Simulation summary

Al_Si near the SiO2/Al0.25Ga0.75N polar-face interfaces, 3.7 Å into the a-SiO2 layer from interface 1 with the (0001) metal face of Al0.25Ga0.75N, bonded to 4 O | HSE06 hybrid DFT (remark: one site in one model) | total spin magnetisation in charge state -1: 0.00 Bohr magnetons | nearest-neighbor distance of the Al atom, to O, charge state -1: 1.667 Å | net atomic charge on the Al atom from IAO population analysis, charge state -1: 1.49 e
CuAu-I ordered InGaAs2 (P-4m2), Ti on Ga's site, net spin 0 μB at charge +1 and 1 μB at charge 0 | r2SCAN meta-GGA (remark: one charge would lose its carrier to a band; such values missed their lab check) | luminescence band width at 0 K for capture of a hole by the defect with charge 0: 0.12 eV
Gd:HfO2 in the antipolar Pbca phase, 12.5 cation% Gd, with compensating V_O on 3.12% of O sites, in-plane cell vectors of the polar phase's (111) plane scaled by 0% biaxial strain, own orientation of lowest energy, one special quasi-random Hf28Gd4O62 cell | r2SCAN+rVV10 | volume per cation site: 33.88 Å3 | mean in-plane stress (tensile positive): -0.7 GPa
buckled-dimer Si0.5Ge0.5(100)p(2×2) surface without adsorbates, O atom (bonded to 2 Si of the surface) of reacted RuO4 (split into ORu (on Ge and Si), 2 × O (on Ge and Si) and O (on Si)), 0.82 nm⁻² coverage | r2SCAN ΔSCF on r2SCAN+rVV10 geometries (remark: not checked against measurements; one random arrangement of the alloy; other products may be lower) | O 1s binding energy minus that of O bonded to Ru in gaseous RuO4: -2.85 eV | initial-state term of ΔEB(O 1s) relative to O attached to Ru in RuO4 gas: -1.31 eV | final-state contribution to the O 1s core-level shift relative to O bonded to Ru in gas-phase RuO4: -1.54 eV
α-quartz SiO2(10-10) with 7.6 vicinal silanols per nm², after replacing 5.3 OH per nm² by F, 1.31 nm² surface cell | RPBE//r2SCAN+rVV10 | shift of the vacuum level from the unmodified surface, relative to the potential deep in the slab: 0.43 eV
a shorted capacitor of polar (Pca21) Hf0.5Zr0.5O2 (001) between Ti-ended TiB2(0001) electrodes, 8 cation planes thick, ordered alloy, AlB2-type TiB2 strained to fit the film, abrupt single-domain model, polarization counted from cubic fluorite, polarized from bottom to top, with one O moved from the film's outermost layer into the electrode at the top interface, one per 79 Å², neutral cell | r2SCAN+rVV10 (remark: not checked against measurements) | distance between the vacant site and its nearest Zr neighbour in the relaxed structure: 1.98 Å | distance between the vacant site and its nearest O neighbour in the relaxed structure: 2.45 Å | distance between the vacant site and its nearest Hf neighbour in the relaxed structure: 1.91 Å | shortest O–Ti separation of the relocated O after relaxation: 1.91 Å | shortest O–B separation of the relocated O after relaxation: 1.43 Å
non-crystalline In-Zn oxide of metal composition In:Zn = 2:1, O atom (bonded to 4 In; 2.88 Å from the defect) at interstitial H (charge +1; as a hydroxyl; nearest metals Zn at 2.4 Å, In at 2.6 Å, In at 2.7 Å, In at 2.7 Å and Zn at 3.0 Å) | LAK on r2SCAN geometries (remark: such values missed their lab check; a learned potential made the glass; includes a lasting rearrangement of the glass) | ¹⁷O NMR quadrupolar coupling parameter C_Q: 2.27 MHz
monoclinic Ga2O3, (Al_Ga–Zr_Ga) defect complex, charge +1, on the Ga site with 6 O at 1.94 to 2.07 Å, atom: Zr with 6 O at 2.02 to 2.20 Å, part of the defect | r2SCAN meta-GGA | net Bader charge on Zr in the ground state: 2.67 e
w-AlN, (Ca_Al–Ga_Al) defect complex, charge state 0, total spin 1/2, approximate point group C1 | r2SCAN on HSE06 geometries | total aluminum spin population: 0.00 electrons | total calcium spin population: 0.05 electrons | total gallium spin population: -0.01 electrons | total nitrogen spin population: 0.96 electrons
zinc blende AlN with In on 4.17% of the cation sites and Y on 4.17% of the cation sites, stress-free, one quasi-random Al44In2Y2N48 cell | HSE06 on r2SCAN+rVV10 geometries (remark: not checked against measurements) | energy difference from the wurtzite phase, E − E_wurtzite: 55.1 meV per formula unit
theta-Al2O3, (F_O–F_O) defect complex, charge +1, spin 1/2, on the O site with 3 Al at a mean 1.83 Å and the O site with 3 Al at a mean 1.79 Å, about C1 symmetry, nucleus: F with 3 Al at 1.84 to 1.98 Å, part of the defect, 1.9 Å from the atom with the most spin | HSE06 hybrid DFT (remark: this charge is never the stable one) | integrated spin magnetization in the atom's Voronoi volume: 0.108 electrons | s-projected spin magnetization within the atom's PAW sphere: 0.016 electrons | p-orbital spin population in the atom's PAW sphere: 0.045 electrons
MgO (Fm-3m), point defect Hg_Mg, charge +1, spin 1/2, about D4h symmetry, nucleus: Mg with 6 O at 2.05 to 2.10 Å, 4.26 Å from the atom with the most spin, mean of 4 alike | DD-PBE0 on HSE06 geometries (remark: the isotropic part lacks core polarization) | ²⁵Mg isotropic hyperfine coupling constant: -0.79 MHz | b(²⁵Mg) = (A∥ − a)/2: -0.47 MHz
pristine Pt(111), O atom (bonded to H and C, and to Pt of the surface) of intact adsorbed EtOH, 0.94 nm⁻² coverage | r2SCAN ΔSCF on r2SCAN+rVV10 geometries (remark: not checked against measurements) | core-level O 1s binding-energy shift (relative to O bonded to H and C in gaseous EtOH, after adding the adsorbate-free surface's work function): -0.75 eV | initial-state part of the O 1s shift (relative to O bonded to H and C in gaseous EtOH, after adding the adsorbate-free surface's work function): 2.68 eV | final-state (screening) part of the O 1s shift (relative to O bonded to H and C in gaseous EtOH, after adding the adsorbate-free surface's work function): -3.43 eV
anatase TiO2/SnO2 (001) superlattice, sublayers of 2 and 1 cation planes, respectively, stress-free I41/amd structure | HSE06 on r2SCAN+rVV10 geometries (remark: not checked against measurements) | computed band gap Eg: 3.75 eV
gas-phase protolysis ScCp3 + CH3OH → Sc(CH3O)Cp2 + CpH | ωB97X-D3(BJ) | S(products) − S(reactants) at 298 K and 1 bar: 39.7 J/(mol K) | reaction zero-point energy change ΔE_ZPE: -5.6 kJ mol⁻¹
a-SiO2/a-InGaZnO4 stack (model 2), In atom (bonded to 5 O at 2.07 to 2.48 Å and 1 N at 2.12 Å; bonded to the added N; 0.3 Å into the amorphous InGaZnO4 from the interface) at an O vacancy with added N (charge +1; 1.6 Å into the amorphous SiO2 from the interface) in a stack | PBEsol ΔSCF on HSE06 geometries (remark: atoms' shifts narrowly missed their lab check; one small model of the interface) | In 3d CLS vs. mean BE inside defect-free a-InGaZnO4: 0.42 eV | indium 3d chemical shift excluding final-state screening, referred to the average photoemission line inside the amorphous InGaZnO4 film without the defect: 0.26 eV | core-hole screening part of the indium 3d XPS peak shift from the mean position inside the defect-free amorphous InGaZnO4 layer: 0.16 eV
alpha-GaN, (Ca_Ga–S_N) defect complex, total magnetic moment 1 μB for q = +1 and 0 μB for q = 0 | r2SCAN meta-GGA (remark: one charge would lose its carrier to a band; such energies were too low in their lab check) | Eem^vert (e⁻ capture, initial q = +1): 2.11 eV | Franck-Condon photoionization energy for hole release from charge +1: 0.25 eV
reactant complex of the gas-phase abstraction W((CH3)3CN)2(N(CH3)2)2 + H → W(CH3C(CH2)(CH3)N)((CH3)3CN)(N(CH3)2)2 + H2, spin multiplicity 2 | ωB97X-D3(BJ) | scissile C–H bond distance: 1.10 Å | C-H MBO (bond broken on reaction): 0.96 | H–H distance (bond formed in the reaction): 3.26 Å | bond order (Mayer) of the H-H bond created by the reaction: 0.00
C at an interstitial site near the interface between (1-100)-oriented 4H-SiC and its SiO2 overlayer, 0.9 Å into the 4H-SiC from interface 1, bonded to 3 C at charge +2, bonded to 3 C + 1 Si at charge -2 | TASK (remark: one site in one model; includes a wider rearrangement of the stack; the defect moves or rebonds away from this site; the same calculation in HSE06 missed its lab check) | effective Hubbard correlation energy U of the defect at charge +1: 1.35 eV | effective Hubbard correlation energy U of the defect at charge 0: 1.13 eV | effective Hubbard correlation energy U of the defect at charge -1: 0.43 eV
gas-phase dissociative ionization e⁻ + ScCp2(SH) → ScCp(SH)⁺ + Cp + 2 e⁻ | B2GP-PLYP-D3(BJ)//ωB97X-D3(BJ) (remark: not checked against measurements) | 0 K thermochemical limit for the reaction: 10.47 eV
reaction of TaBr5 with PH3 to form Ta(PH2)Br4 and HBr in the gas phase | ωB97M-V//ωB97X-D3(BJ) (remark: this method missed its lab check on activation energies) | Δ‡H at 298 K (singlet PES, referenced to separated reactants): 85.2 kJ mol⁻¹
short-circuited Mo(110)/wurtzite Al0.67Sc0.33N(0001)/Mo(110) capacitor, 8 cation planes thick, ordered alloy with zigzag chains of the rarer cation, bcc Mo strained to fit the film, single domain, with Si in place of all the outermost cations at its top interface, polarized toward the top interface | RPBE on r2SCAN+rVV10 geometries (remark: the same calculation in HSE06 missed its lab check) | electron Schottky barrier height with polarization pointing away from the interface: 0.89 eV | electron Schottky barrier height with polarization pointing toward the interface: 1.83 eV | p-type Schottky barrier with polarisation pointing away from the interface: 2.14 eV | p-type Schottky barrier with polarisation pointing towards the interface: 1.21 eV
AlN (P63mc) with O on 1.39% of the N sites (6.7×10²⁰ cm⁻³), periodic array of neutral dopants, at the undoped r2SCAN lattice | r2SCAN meta-GGA (remark: not checked against measurements) | Δ_SOC(EF − EC) for the undoped host with rigid bands at the same electron concentration n: 0.000 eV
slab model of the orthorhombic Pca21 Hf0.5Zr0.5O2 (010) surface (free-standing, 6 cation layers), polar axis c, Hf and Zr in alternate planes, 2×1 cell, bare, doped with 2 Gd for Hf and 1 O vacancy per 53 Å² cell, dopants in the outermost cation layer | r2SCAN+rVV10 (remark: this method missed its lab check; the doped film is only metastable with the dopants in the middle; includes a rearrangement of a face with the dopants in the middle) | energy of segregation from the middle of the film (negative if exothermic): -0.026 eV per Gd
amorphous In-Ga-Zn oxide (In:Ga:Zn = 2:1:3), In atom (bonded to 4 O and 1 H; to 5 O without the defect; 1.88 Å from the defect) at interstitial H (charge -1; as H on metal; nearest metals Zn at 1.7 Å, In at 1.9 Å, Zn at 2.9 Å, Zn at 3.4 Å and Ga at 3.5 Å) | LAK on r2SCAN geometries (remark: such values missed their lab check, which had only other elements; a learned potential made the glass; usually not the lowest form at this charge; includes a lasting rearrangement of the glass) | C_Q(¹¹⁵In): 220 MHz
ZB GaAs, (B_Ga–Sn_Ga) defect complex, charge +1, Cs symmetry, local vibrational mode: the 3rd highest of 3 | HSE06 at r2SCAN's lattice | harmonic frequency calculated in the 64-atom host supercell with one k-point: 499 cm⁻¹
Cr dopant at the coincident-lattice interphase boundary between Cu(111) and body-centred cubic Ta(110), solute coverage 1 atom per 0.78 nm², 14:10 coincidence cell, 10.2° rotation, Ta strained 3.1% and -2.7% | RPBE (remark: the same calculation in r2SCAN missed its lab check; an idealized interface, with no sites tried inside the Ta; the conductor would break within itself first) | solute-induced change in the work of separation per solute atom in the Rice-Wang model, solute on the Ta side after fracture (negative = embrittling): 0.31 eV
Al (Fm-3m), randomly placed In atoms on Al sites, 5.8 per 100 lattice sites, atoms at rest, averaged over directions | r2SCAN + Kubo-Greenwood on PBEsol geometries | ρ_res: 1.5 μΩ cm | residual resistivity per unit defect concentration: 0.26 μΩ cm per % of sites
amorphous InGaZnO4 of low density (5.53 g/cm³), O atom (neighbours Zn at 1.88 Å (which has 4 O), In at 2.07 Å (4 O), In at 2.18 Å (5 O); 3.01 Å from the defect) at an O vacancy with one H 2.6 Å away (charge 0; as H on metal; the missing O was bonded to 4 In; the metals nearest to the vacant site are In at 2.1 Å, In at 2.2 Å, In at 2.6 Å, In at 2.7 Å and Ga at 3.6 Å) | HSE06 on r2SCAN geometries (remark: not checked against measurements; a learned potential made the glass; this form is never the stable one in HSE06) | A_iso(¹⁷O): -26.7 MHz | smallest-magnitude ¹⁷O A-tensor principal component: -16.0 MHz | ¹⁷O hyperfine coupling Ayy (intermediate-magnitude principal value): -16.4 MHz | largest-magnitude principal component of the oxygen-17 hyperfine interaction: -47.8 MHz
decomposition of N2H4* into NH2NH* and H* over Rh(211) with MeCp preadsorbed at 1.7 × 10¹⁴ cm⁻², surface cell area 1.78 nm² | optB88-vdW//rev-vdW-DF2 (remark: the same calculation in rev-vdW-DF2 missed its lab check on clean surfaces' barriers; the layer has a lower arrangement that the search missed; the clean surface's cell may differ in width) | coverage-induced shift of the transition-state energy from its clean-surface value, both relative to the gas phase: 0.19 eV
gaseous Co(CO)2(NO)(py), name: dicarbonyl(nitrosyl)(pyridine)cobalt | PBE0-D3(BJ)//ωB97X-D3(BJ) (remark: not checked against measurements) | VIE: 7.06 eV | adiabatic IP: 6.60 eV | EA_vert: 0.25 eV | AEA (anion consists of loosely bound fragments): 1.01 eV | anion vertical detachment energy (anion consists of loosely bound fragments): 2.41 eV
C substituting for Si at the coincidence interface of tetragonal MoSi2(110) with N-terminated WC-type TaN(0001), 1 solute per 0.71 nm², 4:9 surface unit cell match, twist angle 0.1°, TaN strain 2.8% and 2.5% | r2SCAN meta-GGA (remark: not checked against measurements; an idealized interface, with no sites tried inside the TaN; the fracture surfaces are metastable; the host has moments that may be an artifact) | ΔE_seg (substitutional site in bulk MoSi2 → TaN fracture surface, < 0 if bound): -0.53 eV